First-principles data

## SnPbGe2Se3S [Cm]
PET-OMat-S (machine-learned potential) results
remark: doubtful: it includes the strain energy of another functional's geometry
formation energy: -0.34 eV/atom

## Sn$_3$HfS$_8$ [P$\bar{3}$m1, #164], two-dimensional (2D) nanosheet, 3-layer
r²SCAN+D3(BJ) results
theoretical smallest direct gap: 1.272 eV

## Bi$_2$FeSe$_4$ [R$\bar{3}$m, #166], two-dimensional (2D) nanosheet, 2-layer
rev-vdW-DF2 results
work function: 5.10 eV

## NaKTe [Pnma, #62], (001) surface plane, 9.4 Å thick
PBE results
ionization potential: 3.48 eV

## InScYN$_3$ [P3m1, #156], neutral missing indium atom (V$_{In}$) (site 2 of 2), supercell size: 36 atoms, reference: pure elements
r²SCAN+rVV10 results
formation energy: 5.96 eV

## IrO2 [Pa-3], (001) surface, 4.9 Å film
revPBE results
remark: doubtful: it includes the strain energy of another functional's geometry
surface energy: 1.36 J/m2

## MoVN$_2$ [P$\bar{3}$m1, #164], neutral molybdenum-on-vanadium antisite (Mo$_{V}$), 36-site supercell
r2SCAN results
density of states within about 0.4 eV of the Fermi level: 0.463 states/eV per atom

## Fe [Im$\bar{3}$m, #229], (001) surface plane, 13.8 Å thick
PBEsol results
magnetic moment: 2.24 μB/atom

## SnTiS$_4$ [P2/m, #10], two-dimensional (2D) nanosheet, 1L
PBEsol results
remark: doubtful
work function: 6.34 eV

## CaCl2 [Fm-3m], (111) surface, 3.8 Å film
PBE results
remark: doubtful: it includes the strain energy of another functional's geometry
surface energy: 0.15 J/m2

## GeSiCSn [R3m], (11-20) surface, 5.6 Å film
PBEsol results
work function: 4.84 eV

## A-type Y$_2$O$_3$ [P$\bar{3}$m1, #164]
HSEsol results
theoretical smallest direct gap: 5.914 eV
measured: Y2O3 (Ia-3): band gap = 5.6 eV (approximate value)

## BiSbBr6 [C2]
LDA results
electron effective mass: 0.57 m_e

## B$_2$NP [Cm, #8]
PBE results
lattice constant a: 15.00 Å
lattice constant b: 2.907 Å
lattice constant c: 5.076 Å

## PtCo$_2$Ir [I$\bar{4}$m2, #119]
PBE results
magnetic moment: 0.86 μB/atom

## CsCl-type MgAu, (110) surface plane, 4.6 Å thick
PET-OMat-S (machine-learned potential) results
surface energy: 0.78 J/m2

## HgZnF4 [Cmmm], (100) surface, 3.5 Å film
PBEsol+D3(BJ) results
ionization potential: 6.64 eV

## MoSi$_2$C$_3$ [P3m1, #156], neutral missing carbon atom (V$_{C}$) (site 5 of 6), supercell size: 48 atoms, reference: pure elements
r2SCAN results
formation energy: 0.41 eV

## AgInTe$_2$ [P$\bar{4}$2$_1$m, #113], (100) surface plane, 14.7 Å thick
r²SCAN+D3(BJ) results
remark: doubtful: it includes the strain energy of another functional's geometry
surface energy: 0.21 J/m2

## PdPt$_5$Si$_3$ [C2, #5], (100) surface plane, 6.1 Å thick
PET-OMat-S (machine-learned potential) results
surface energy: 1.30 J/m2

## InGa4P3As2 [Cm], neutral In-on-Ga antisite (site 2 of 4), 30-atom cell
PBE results
mean outward shift of the defect site's first shell of neighbours: 0.130 Å
largest shift of a host atom: 0.139 Å

## AlN, cadmium dopant on an aluminum site (Cd$_{Al}$), 1-in-18 replacement
LDA results
net spin moment of the cell: 0.940 μB
largest spin moment on one atom: 0.114 μB

## CoNiSi4 [R-3m], Cu substituting for Ni, 1 in 4
optB88-vdW results
density of states within about 0.4 eV of the Fermi level: 0.196 states/eV per atom

## Na$_3$I$_2$Cl [C2/c, #15]
SevenNet-0 (machine-learned potential) results
formation energy: -1.53 eV/atom